DFT results

Formula & Symmetry & Case & Method & Result \\
\hline
Sn3GeSi2N8 & Pm & - & PET-OMAD-S+D3(BJ) (machine-learned potential) & volume 13.1 Å³ per atom \\
TiPtGe & F-43m & on the lattice of HfPtGe & HSE & calculated band gap 1.40 eV \\